First-principles data

a single Pb adatom on Ag(111)
functional: r2SCAN+rVV10
remark: this method missed its lab check on barriers
Ea for hopping along the fast-diffusion direction: 0.050 eV

a single Zn adatom on Pd(100)
functional: DFT-PBEsol
remark: the same calculation in r2SCAN+rVV10 missed its lab check on barriers
Ea for hopping along the fast-diffusion direction: 0.780 eV
activation barrier for atomic exchange between the adatom and the surface layer: 0.980 eV

single Na adatom on the Mo(110) surface
functional: r2SCAN+rVV10
remark: this method missed its lab check on barriers
Ea for hopping along the fast-diffusion direction: 0.034 eV

isolated W atom adsorbed on Ru(0001) covered by two pseudomorphic Rh overlayers
functional: DFT-PBEsol
remark: not checked against measurements; the added element's arrangement is assumed
Ea for hopping along the fast-diffusion direction: 0.528 eV

a single Ta adatom on Cu(110) under 1.5% of biaxial compression
functional: RPBE
remark: not checked against measurements; the adatom is metastable, as it's lower once it enters or rearranges the surface; it may sink or react before it hops; the adatom is partly embedded, or the surface buckles under it
Ea for hopping along the fast-diffusion direction: 0.230 eV
hopping diffusion barrier along the second easiest direction: 2.263 eV
activation barrier for atomic exchange between the adatom and the surface layer: 0.033 eV

a single Ni adatom on Rh(111)
functional: RPBE
remark: the same calculation in r2SCAN+rVV10 missed its lab check on barriers
Ea for hopping along the fast-diffusion direction: 0.139 eV

a single Co adatom on Ta(110) with Cr in a quarter of its top layer
functional: RPBE
remark: not checked against measurements; functionals disagree on its spin; the added element's arrangement is assumed
Ea for hopping along the fast-diffusion direction: 0.817 eV
activation barrier for atomic exchange between the adatom and the surface layer: 0.802 eV

single Y adatom on the Al(111) surface
functional: RPBE
remark: the same calculation in r2SCAN+rVV10 missed its lab check on barriers
Ea for hopping along the fast-diffusion direction: 0.124 eV